Computed values

orthorhombic MoN [Pnma], interstitial O (O_i) diffusion, parallel to [010], the direction of highest diffusivity, in O2 gas at 1 bar, treated as a dilute solid solution with no compound phases, at equilibrium O replaces one N and pushes it off its site by r²SCAN+rVV10 + harmonic transition-state theory on rescaled r²SCAN geometries and vibrations (remark: not checked against measurements; the defect's cell may have distorted, which slightly raises its energy; the lowest interstitial has a host atom off its site, which may take a high barrier to reach; in the undisturbed crystal it would dissolve less, bind to vacancies much more strongly and perhaps move faster; the small cell strains the saddle, raising its energy; one saddle of the network is mostly a move of host atoms, with an assumed prefactor; one hop wasn't confirmed by a DFT saddle, so a barrier may be higher; a lower path may have been missed; reaching this path from the most stable site may cost more) => log₁₀[Φ/(atoms m⁻¹ s⁻¹)] at 100 °C -29.6, log₁₀[Φ/(atoms m⁻¹ s⁻¹)] at 400 °C -8.7, log₁₀[Φ/(atoms m⁻¹ s⁻¹)] at 800 °C 1.1
cubic CoSi [P213], interstitial Cl (Cl_i) diffusion, P_Cl2 = 1 bar, hypothetical dilute solution with compound formation suppressed by RPBE + harmonic transition-state theory on rescaled r²SCAN geometries and vibrations (remark: not checked against measurements; the small cell strains the interstitial, raising its energy; the small cell strains the saddle, raising its energy; one saddle of the network is mostly a move of host atoms, with an assumed prefactor; an unconverged hop may be higher; a lower path may have been missed) => log₁₀[Φ/(atoms m⁻¹ s⁻¹)] at 100 °C -105.1, log₁₀[Φ/(atoms m⁻¹ s⁻¹)] at 400 °C -50.9, log₁₀[Φ/(atoms m⁻¹ s⁻¹)] at 800 °C -25.8